Calculated properties

crystal & symmetry & system & theory & remark & result \\
\hline
Na (sodium) & #194 & relaxed using the r2SCAN functional & PBEsol & - & resistivity–mean free path product for transport along a, constant-λ approximation 14.3 ×10⁻¹⁶ Ω m²; resistivity–mean free path product for transport along c, constant-λ approximation 14.3 ×10⁻¹⁶ Ω m²; ρ$_{0λ}$ from the directionally averaged conductivity in the constant-mean-free-path approximation 14.3 ×10⁻¹⁶ Ω m² \\
Hf$_{2}$Pt$_{3}$ & #139 & relaxed using the r2SCAN functional & r²SCAN & the lattice has imaginary phonons at 295 K in one or more functionals & resistivity–mean free path product for transport along a, constant-λ approximation 11.7 ×10⁻¹⁶ Ω m²; resistivity–mean free path product for transport along c, constant-λ approximation 18.5 ×10⁻¹⁶ Ω m²; ρ$_{0λ}$ from the directionally averaged conductivity in the constant-mean-free-path approximation 13.3 ×10⁻¹⁶ Ω m² \\
Zr$_{3}$AlN & #63 & r2SCAN-optimized geometry with lattice parameters a < c < b & PBEsol & - & resistivity–mean free path product for transport along a, constant-λ approximation 8.59 ×10⁻¹⁶ Ω m²; product of bulk resistivity and electron mean free path for current along b, with constant mean free path 46.7 ×10⁻¹⁶ Ω m²; resistivity–mean free path product for transport along c, constant-λ approximation 17.5 ×10⁻¹⁶ Ω m²; ρ$_{0λ}$ from the directionally averaged conductivity in the constant-mean-free-path approximation 15.4 ×10⁻¹⁶ Ω m² \\
Nb$_{3}$Al$_{2}$C & #213 & relaxed using the r2SCAN functional & PBEsol & - & ρ₀λ product (constant mean free path approximation) 36.6 ×10⁻¹⁶ Ω m² \\
Sc3GaC & Pm-3m & r2SCAN structure & HSE06 & its Fermi surface is small, so slight doping could change this greatly & ρ₀λ product (constant mean free path approximation) 236 ×10⁻¹⁶ Ω m² \\
CsC$_{8}$ (cesium graphite) & #191 & relaxed using the r2SCAN functional & LAK & - & resistivity–mean free path product for transport along a, constant-λ approximation 15.7 ×10⁻¹⁶ Ω m²; resistivity–mean free path product for transport along c, constant-λ approximation 216 ×10⁻¹⁶ Ω m²; ρ$_{0λ}$ from the directionally averaged conductivity in the constant-mean-free-path approximation 22.7 ×10⁻¹⁶ Ω m² \\
Li$_{2}$Pt & #191 & - & r²SCAN (VASP) & not checked against measurements; the lattice has imaginary phonons at 295 K in one or more functionals & resistivity–mean free path product for transport along a, constant-λ approximation 26.2 ×10⁻¹⁶ Ω m²; resistivity–mean free path product for transport along c, constant-λ approximation 6.72 ×10⁻¹⁶ Ω m²; directionally averaged resistivity–mean free path product, constant-λ approximation 13.3 ×10⁻¹⁶ Ω m² \\
pyrite-type osmium dioxide & - & relaxed using the r2SCAN functional & r²SCAN & - & ρ₀λ product (constant mean free path approximation) 14.8 ×10⁻¹⁶ Ω m² \\
La$_{4}$Si$_{4}$I$_{3}$ & #12 & relaxed using the r2SCAN functional, b the shortest axis and a the longest & r²SCAN with spin–orbit coupling & without dispersion, so weakly bound layers or chains may lie too far apart & ρ$_{0λ}$ from the directionally averaged conductivity in the constant-mean-free-path approximation 78.1 ×10⁻¹⁶ Ω m² \\
CoPdP & #129 & relaxed using the r2SCAN functional & PBEsol & - & resistivity–mean free path product for transport along a, constant-λ approximation 34.0 ×10⁻¹⁶ Ω m²; resistivity–mean free path product for transport along c, constant-λ approximation 32.7 ×10⁻¹⁶ Ω m²; ρ$_{0λ}$ from the directionally averaged conductivity in the constant-mean-free-path approximation 33.5 ×10⁻¹⁶ Ω m² \\
KAu$_{5}$ & #191 & relaxed using the r2SCAN functional & LAK & - & resistivity–mean free path product for transport along a, constant-λ approximation 21.1 ×10⁻¹⁶ Ω m²; resistivity–mean free path product for transport along c, constant-λ approximation 12.0 ×10⁻¹⁶ Ω m²; ρ$_{0λ}$ from the directionally averaged conductivity in the constant-mean-free-path approximation 16.8 ×10⁻¹⁶ Ω m² \\
CaZnSn & #194 & relaxed using the r2SCAN functional & LAK & - & resistivity–mean free path product for transport along a, constant-λ approximation 88.9 ×10⁻¹⁶ Ω m²; resistivity–mean free path product for transport along c, constant-λ approximation 260 ×10⁻¹⁶ Ω m²; ρ$_{0λ}$ from the directionally averaged conductivity in the constant-mean-free-path approximation 114 ×10⁻¹⁶ Ω m² \\